Simulation summary

According to PET-OMat-S (machine-learned potential), Ru2Ir2CuAl3 in R-3m has an energy of formation of -0.54 eV per atom.

At the PBEsol level, BaMgO2 in Pnma shows a mean electron mass of 0.55 electron masses.

At the r²SCAN+D3(BJ)-ATM+SOC level, Hg-site Tl (TlHg) (site 2 of 2) in ordered Hg0.75Zn0.25Se in I-42m (1 in 12) shows a substitution energy of 0.48 eV.

According to PBEsol+DMFT, Ni-site Cd (CdNi) (4-fold site) in CuCo3Ni2S8 in R3m (1 in 4) has a largest lasting moment of a d shell in the paramagnet of 0.160 μB and a largest instantaneous moment of a d shell of 1.303 μB.

At the r2SCAN level, Cd-site Li (LiCd) in BaPt2Cd4 in P42/mnm (1 in 16) shows a density of states within about 0.4 eV of the Fermi level of 0.357 states/eV per atom.

According to HSE06, a film, in (010) orientation, of Mn3Fe2Co (about 8 Å thick (on the ordered crystal's own axes), with Pt for the outermost Mn) has a density of states within about 0.2 eV of the Fermi level of 0.340 states/eV per atom, a spin polarisation near the Fermi level of -29.51 % and a largest spin moment on one atom of 3.854 μB.

At the LDA level, S-site Se (SeS) (site 1 of 2) in Sc4S3 in Cmmm (1 in 12) (remark: doubtful: it includes the strain energy of another functional's geometry) shows a substitution energy of 1.11 eV.

According to PBEsol, BaAg2O2 in I41/amd has a volume of 18.1 Å³ per atom.